Crystal; Space group; Case; Theory; Remark; Result
α-Al2O3; -; C interstitial (C_i), charge +3, spin 1/2, about C1 symmetry, nucleus: Al with 6 O at 1.75 to 2.17 Å, 2.43 Å from the atom with the most spin; r2SCAN on HSE06 geometries; "a lower, rearranged state exists; the isotropic part lacks core polarization"; "isotropic ²⁷Al hyperfine coupling a 17.0 MHz; axial ²⁷Al hyperfine coupling b (A∥ = a + 2b) 1.38 MHz"
trigonal YOF; -; Ta dopant on an Y site (TaY); r²SCAN; the spin is unsure; local moment on the Ta atom (charge -3, in its PAW sphere) 0.65 μB
hydrogenated amorphous carbon (a-C:H) with 36% H (modelled as C96H54); -; one triplet O2 molecule, at one cell's lowest site, centred 2.33 Å from the nearest atom of the undisturbed glass, closest contact O to H 2.41 Å; rev-vdW-DF2 on r2SCAN+rVV10 geometries; "not checked against measurements; the glass is a bond-switching model; the search can miss sites where the gas takes an electron or reacts"; solution energy (from the free gas, negative if bound) -0.23 eV
the reactant complex of the gas-phase reaction MoOF4 + SiH(OSiH3)3 → Mo(Si(OSiH3)3)(OH)F4; -; "singlet; second reactant: a molecular model of a hydride; surface modeled: silica"; ωB97M-V//ωB97X-D3(BJ); not checked against measurements; enthalpy at 298 K relative to the separated reactants -59.5 kJ/mol
amorphous Si3N4 with 4.3×10¹⁴ cm⁻² NH2 and 4.3×10¹⁴ cm⁻² NH; -; "(2,4-dimethylpentadienyl)(ethylcyclopentadienyl)ruthenium adsorbed on a full inhibitor layer of acetylacetone (enol) (bound by Hacac + NH2* → C5H7O2* + NH3; 3.4 per nm²), 1.16 nm² periodic slab model"; transition-state theory on HSE06-D3(BJ)//r2SCAN+rVV10; "not checked against measurements; one patch of a glass that a learned potential made; the slab has a lower form; with estimated vibrations"; "Arrhenius activation energy of molecular desorption (250 °C) 0.63 eV; log10 of the rate constant of molecular desorption in s⁻¹ (150 °C) 11.3; log10 of the rate constant of molecular desorption in s⁻¹ (250 °C) 12.8"
gaseous SiMe(NEt2); -; name: (diethylamido)(methyl)silicon; ωB97M-V without VV10//ωB97X-D3(BJ); not checked against measurements; mean static electronic polarizability 15.8 Å³
bare TiN(100); -; reaction phenol → OPh* + H* (by O-H scission, with the H going to the surface's N), 1.16 nm² cell, gas at 10 Pa; transition-state theory on rev-vdW-DF2//r2SCAN+rVV10; this method missed its lab check on sticking probabilities; "Arrhenius activation energy of the reaction from the adsorbed state (250 °C) 0.04 eV; log10 of the rate constant of the reaction from the adsorbed state in s⁻¹ (250 °C) 12.2; log10 of the reverse rate constant in s⁻¹ (250 °C) 10.4; log10 of the forward rate per site in s⁻¹, ignoring the reverse reaction (250 °C) 4.4"
amorphous In-Ga-Zn-O (In:Ga:Zn = 2:1:1); -; "O atom (neighbours Zn at 1.96 Å (which has 4 O), Zn at 2.23 Å (5 O), In at 2.24 Å (4 O), In at 2.28 Å (6 O); 2.89 Å from the defect) at an O vacancy holding one H (charge +1; as H on metal; the missing O was bonded to 2 In and 1 Ga; nearest metals In at 2.1 Å, In at 2.4 Å, Zn at 2.6 Å, Ga at 2.7 Å and Zn at 3.1 Å)"; r2SCAN ΔSCF; "not checked against measurements; a learned potential made the glass; without the cell's charged background, about 0.2 eV higher per unit of positive charge"; core-level O 1s binding-energy shift (relative to its element's mean in the defect-free film) 0.16 eV
N2O adsorbed on Mo(110), with half a layer of O in threefold hollows (2×1); -; coverage 0.89 per nm², reacted: split into N2 (on Mo) and O (on Mo), 1 N-O bond opened; rev-vdW-DF2; "not checked against measurements; other products may be lower"; reactive adsorption energy from the gas (negative if exothermic) -4.30 eV
the aqueous equilibrium [Co(H2O)6]²⁺ + C4H2O4²⁻ ⇌ [Co(C4H2O4)(H2O)5] + H2O; -; ligand, in any protonation state: maleate; ωB97M-V/SMD//B3LYP-D4 with no outer waters; "this method missed its lab check; the method's mean absolute error on like measurements is 8.1 log units"; "log10 of the binding constant at 25 °C 10.9; standard Gibbs energy of reaction at 25 °C -62.3 kJ/mol"
bare Mo(110) versus dried amorphous SiO2, with strained, exposed Si and 1.4 free OH per nm²; -; "initial uptake of MoCl5 after the inhibitor (dimethylamino)trimethylsilane (100 Pa; a layer with a one-molecule gap in each cell wherever it stays, which leaves dried SiO2 with none), precursor partial pressure 10 Pa"; transition-state theory on optB88-vdW//r2SCAN+rVV10 (no better than guessing on published processes); "r2SCAN+rVV10 missed its lab check on sticking probabilities; first steps on ideal surfaces, not a film's selectivity; one patch of a glass that a learned potential made; the slab has a lower form; this approach missed its lab check on selectivity; uptake on Mo(110) may be too high; uptake on dried SiO2 may be too high"; "log10 of the uptake rate on Mo(110) over that on dried SiO2 (250 °C) 0.0; log10 of the uptake rate on Mo(110) over that on dried SiO2 (400 °C) 0.0; log10 of the uptake rate on Mo(110) over that on dried SiO2 (550 °C) 0.2"
unsupported 10-cation-layer (110) slab cleaved from ferroelectric o-HfO2 (Pca21); -; polar axis [001], no adsorbates; PBEsol on r2SCAN+rVV10 geometries; not checked against measurements; "surface energy (mean of both faces) 1.69 J/m²; energy relative to the bulk monoclinic (P21/c) phase 443.7 meV per cation; energy of the crystal that it was cut from relative to the bulk monoclinic (P21/c) phase 60.0 meV per cation; magnitude of the difference between its faces' vacuum levels 0.01 eV"
gas-phase reaction Si(NH2)(OMe)3 → Si(NH2)(OMe)2 + OMe; -; -; PBE0-D3(BJ); not checked against measurements; "bond dissociation enthalpy at 298 K 482.1 kJ/mol; reaction entropy at 298 K and 1 bar 178 J/(mol K)"
CH adsorbed on the Si/Ti-terminated Ti5Si3(0001) surface; -; -; rev-vdW-DF2; the program warned about an electronic state; "net Bader charge on the adsorbate -1.40 e; work function change on adsorption (one adsorbate per 1.44 nm²) -0.07 eV; highest harmonic wavenumber of the adsorbate 2904 cm-1"
bare bixbyite Y2O3(111); -; "C atom (in C2H3O2; bonded to 3 H and C) of reacted acetic acid (split into C2H3O2 (on Y) and H (on O)), coverage 0.52 per nm²"; r2SCAN+rVV10; other products may be lower; "bond length C-H 1.09 Å; bond length C-C 1.50 Å; height above the adsorbate-free surface's top heavy atom 2.8 Å"
wurtzite GaN; P63mc; Si on Ga's site next to a vacancy of Ga, charge +1, spin 3/2, about C1 symmetry; HSE06; "a state with opposed spins is lower; the ground state is unsure"; "net spin on all the Ga atoms -0.04 electrons; net spin on all the N atoms 3.04 electrons; net spin on all the Si atoms 0.00 electrons"
AlMe3 adsorbed on bare MgO(100); -; coverage 0.71 per nm², intact; r2SCAN+rVV10; not checked against measurements; adsorption energy (against half a free Al2Me6 molecule) -1.47 eV
wurtzite ZnO with Mg on 33.3% of the cation sites; -; (0001) film at -3% biaxial strain, one quasi-random Zn32Mg16O48 cell; LDA; not checked against measurements; "lattice constant a 3.108 Å; lattice constant c 5.275 Å"
NiAl3; #62; (011) surface orientation, [100] transport direction, no grain boundaries, purely diffuse surface scattering; r2SCAN + a Boltzmann size-effect model; "not checked against measurements; its bulk resistivity comes from a calculation that missed its lab check"; "thin-film resistivity at 295 K (5 nm thick) 31.2 μΩ cm; thin-film resistivity at 295 K (10 nm thick) 22.9 μΩ cm; thin-film resistivity at 295 K (20 nm thick) 18.5 μΩ cm"
the gas-phase dissociative ionization e⁻ + C2H3Cl → CHCl + CH2⁺ + 2 e⁻; -; parent molecule: chloroethylene; CCSD(T)//ωB97X-D3(BJ); "a ground state's spin is unsure; spin-contaminated"; thermochemical threshold energy at 0 K 17.37 eV
Σ15 (5-12)[11-2] symmetric tilt grain boundary in diamond-cubic Ge; -; -; r²SCAN; not checked against measurements; work of cleaving the perfect crystal on the boundary's planes 2.32 J/m²
Ir (fcc) sigma-9 (221)[1-10] symmetric tilt boundary containing S; -; A = 0.89 nm² per solute; r²SCAN; not checked against measurements; free-surface segregation energy from a substitutional site in bulk Ir (negative if bound) (solute left where the cleavage finds it) -3.88 eV
amorphous In-Ga-Zn-O (In:Ga:Zn = 10:1:1); -; "O atom (bonded to 2 In and 1 Ga; 1.96 Å from the defect) at interstitial H (charge -1; as a hydroxyl; nearest metals In at 2.6 Å, Ga at 2.7 Å, In at 2.7 Å, In at 3.1 Å and Zn at 3.2 Å)"; r²SCAN; "not checked against measurements; a learned potential made the glass; metals trap two of the electrons, and in HSE06 such forms are almost never as stable as charge +1; includes a lasting rearrangement of the glass; without the cell's charged background, about 0.2 eV higher per unit of positive charge; with the core hole its sign may differ"; "initial-state O 1s binding-energy shift (relative to its element's mean in the defect-free film) -0.03 eV; initial-state O 1s binding-energy shift (relative to the same atom without the defect) 0.08 eV"
the gas-phase reaction Al(C2H5)2(dmap) → Al(C2H5)(dmap) + C2H5; -; dmap: 1-dimethylamino-2-propoxide; a collision-limit estimate on ωB97M(2)//PBE0-D3(BJ) with Lindemann falloff; not checked against measurements; log10 of an upper bound on the rate constant in s⁻¹ (300 °C, in 100 Pa of N2) -11.1
[Fe(C2H3O2)(H2O)5]⁺(aq); -; "octahedral, quintet, ligand bound by 1 carboxyl O; ligand, in any protonation state: acetate"; B3LYP-D4/C-PCM with no outer waters; -; "bond length from Fe to the ligand's carboxyl O 2.043 Å; shortest bond length from Fe to water 2.178 Å; longest bond length from Fe to water 2.193 Å"
host In-O bond close to the interface of an amorphous Al2O3 film on amorphous InGaZnO4; -; 3.3 Å into the amorphous InGaZnO4 from interface 2, total charge 0, reaction: In-O + HF → In-F + H-O; r²SCAN; "one path at one site in one model; not checked against measurements"; energy of the final state relative to the neutral site alone and HF in the gas -0.85 eV
carbon-doped oxide (SiCOH) with one CH3 per Si (amorphous Si22C22O33H66 model); -; reaction Si-O + HF → Si-F + H-O of one molecule with one Si-O bond, at one Si–O–Si linkage of 132°, 1.63 Å breaking bond selected for a low-energy saddle point, target Si bonded to 3 O and 1 C, leaving O to 2 Si; r2SCAN+rVV10; "this method missed its lab check on reaction energies; the glass is a bond-switching model"; reaction energy (from the free gas and the empty glass, negative if favourable) -0.31 eV
CH2(a) → CH(a) + H(a) on the Ru(0001) facet; -; -; rev-vdW-DF2; this method missed its lab check; activation barrier from the adsorbed reactant 0.07 eV
amorphous SiO2 with 4.1 OH per nm²; -; "reaction O-H* + HfCp(OMe)3 → O-Hf(C5H5)(OMe)2* + MeOH (HfCp(OMe)3 = (cyclopentadienyl)trimethoxohafnium) at a full inhibitor layer of (dimethylamino)trimethylsilane (bound by SiMe3(NMe2) + H* → SiC3H9* + C2H7N; 2.8 per nm²), 1.45 nm² cell, gas at 10 Pa"; transition-state theory on rev-vdW-DF2//r2SCAN+rVV10; "not checked against measurements; one patch of a glass that a learned potential made; the slab has a lower form; with estimated vibrations"; "log10 of the net rate per site in s⁻¹, ignoring competing reactions (150 °C) -18.2; log10 of the net rate per site in s⁻¹, ignoring competing reactions (250 °C) -16.1; log10 of the net rate per site in s⁻¹, ignoring competing reactions (350 °C) -14.7"
HfO2 (polar orthorhombic Pca2₁) doped with Sr on 3.12% of the cation sublattice and charge-balanced by vacancies on 1.56% of O sites; -; ε = +3% (biaxial), (111) film, Hf31SrO63 SQS supercell, uniform P reversal, spacer and polar layers trading places; PBEsol; not checked against measurements; "switching barrier 48.3 meV per formula unit; energy of the reversed state relative to the start, with the dopants left in place 7.7 meV per formula unit; spontaneous polarization (half the charge switched along c) 41.6 μC/cm²"
gaseous Ti(NCO)(OMe)3; -; name: (isocyanato)trimethoxotitanium; PBE0-D3(BJ)//ωB97X-D3(BJ); not checked against measurements; "vertical ionization energy 9.60 eV; adiabatic ionization energy 9.18 eV; vertical electron affinity 0.01 eV; adiabatic electron affinity 0.97 eV; anion vertical detachment energy 1.81 eV"
ZB GaAs; -; Ru dopant on a Ga site (RuGa); HSE06; a charge may not be stable; lowest stable charge -1 e